Simulation summary

rhombohedral ordered Zn₀.₅Cd₀.₅SnO₃ in R3 by DFT (PBEsol) -> average volume per atom 11.9 Å^3/atom
tetragonal intermetallic Ni₂CuGa in P4/mmm by HSEsol (remark: doubtful) -> ⟨vF⟩ 5.843 10⁵ m/s
hexagonal Zr₂GeN in P6₃/mmc by r2SCAN meta-GGA -> enthalpy of formation -1.28 eV per atom
monoclinic Mg₂Cd₄TeSSe₄ in C2/m, -1.5% biaxial strain parallel to (001) by DFT (PBEsol) -> strain energy 3.672 meV atom⁻¹, mean in-plane normal stress in the tension-positive convention -1.812 GPa
trigonal BaY₂Se₃ (barium yttrium selenide) in P3̄m1, cell parameters taken from BaLa₂Se₃ by DFT (PBEsol) -> lowest zone-center optical phonon frequency (negative if imaginary) 63.67 cm-1
Ti3MoRh2 in P4/mmm by DFT-LDA (remark: doubtful: it includes the strain energy of another functional's geometry) -> enthalpy of formation -0.60 eV per atom
Y3Ru2Au in P4/mmm by DFT-LDA (remark: doubtful) -> N(E) within ~0.2 eV of EF 0.466 states/eV per atom
cubic intermetallic TiPdNiGa in F4̄3m, cell parameters taken from TiPdNiAl by M06-SX -> computed band-gap energy 0.00 eV
MgHg5Se4Te2 in P31m by AM05 -> enthalpy of formation -0.41 eV per atom
tetragonal ordered ZnS₀.₂₅Se₀.₅Te₀.₂₅ in P4̄m2 by DFT (PBEsol) -> K0 63 GPa
tetragonal AgSb₂Sn in P4mm by DFT-LDA -> N(E) within ~0.2 eV of EF 0.556 states/eV per atom, ⟨vF⟩ 8.402 10⁵ m/s
orthorhombic ordered BaZn₀.₂₅Cd₀.₇₅Sn in Imm2 by HSE06 hybrid DFT -> computed band-gap energy 0.00 eV